Calculated properties

Formula; Space group; Theory; Electronic density of states near the Fermi level (within about 0.2 eV) [states/eV per atom]
Ti4W; P21/m; r2SCAN+SOC; 1.234